Calculated properties

[revPBE+D3] tetragonal Ti₂Ag [I4/mmm]: V/N = 16.1 Å³ per atom